| compound | space group | case | theory | remark | ΔHf [eV per atom] | experimental value |
|---|---|---|---|---|---|---|
| RuTeCl | C2/m | - | r2SCAN+rVV10 | - | -0.4 | - |
| Ti2SiCrC4 | P3m1 | - | r²SCAN | - | -0.1 | - |
| Nb4TiC5 | R-3m | - | HSE06 | - | -0.8 | - |
| Hf2ScN | R3m | - | r²SCAN | - | -1.0 | - |
| ZrTa2Ti3Ge2Si | Amm2 | - | r²SCAN | - | -0.7 | - |
| ordered Zn0.5Cd0.5O2 | P2_1/c | - | r²SCAN | - | -0.8 | - |
| InGa5AsP5 | P3m1 | - | HSE06 | doubtful: it includes the strain energy of another functional's geometry | -0.4 | - |
| TaCoGe | P4_222 | - | r²SCAN | - | 0.0 | - |
| Li2TaO3 | C2/m | C2/m-ordered | r²SCAN | - | -2.6 | - |
| K4Te3Se | Pm | - | r²SCAN | - | -1.0 | - |
| ordered In0.5Ga0.5P | P3m1 | - | optB88-vdW | - | -0.3 | - |
| Sc3Hf2TiIr6 | Cmmm | - | BEEF-vdW | - | -1.0 | - |
| cobalt aluminide | R-3m | - | WC | - | -0.3 | CoAl (Pm-3m): formation enthalpy -26.4 kcal/mol (298 K) |
| CaBAsO5 | P3_121 | - | HSE06 | - | -2.3 | - |
| CuP2MoSe6 | C2/c | - | PET-OMat-S (machine-learned potential) | doubtful: it includes the strain energy of another functional's geometry | -0.1 | - |
| Nb5Ni2 | I4/mmm | - | HSE06 | - | -0.1 | - |
| Y3As2Bi | P-3m1 | ordered P3m1 structure with 33% unlike-atom pairs | r²SCAN | - | -1.6 | - |
| ordered Hf0.5Ti0.5Pd3 | P4/mmm | - | r²SCAN | - | -0.8 | - |
| C7H4Br2O | P2_1 | - | rVV10 | - | -0.2 | - |
| C6ClI2N3O6 | C2 | - | SevenNet-0+D3(BJ) (machine-learned potential) | - | -0.1 | - |
| 1T-TaTe2 | P-3m1 | - | OFR2 | doubtful: it includes the strain energy of another functional's geometry | -0.4 | - |
| FeRh2Ga3 | P4/mmm | - | PET-OMat-S (machine-learned potential) | - | -0.5 | - |
| Ge4SSe2Te | Pm | - | rev-vdW-DF2 | - | -0.2 | - |
| Hf3Ta5N8 | Amm2 | - | WC | - | -1.7 | - |